First-principles data

A-site-ordered perovskite Cr₄Cu₃LaO₁₂ by r2SCANh => calculated band gap Eg 1.37 eV
ordered Hg₀.₅Zn₀.₅BeSe₂ (space group I-42m, #121) by HSE06 => calculated band gap Eg 2.40 eV
Ni₃O₄ (space group Cmmm, #65) by r2SCAN+U => calculated band gap Eg 1.21 eV
Ba6ZrO8 (space group Fm-3m) by HSE06 => calculated band gap Eg 4.00 eV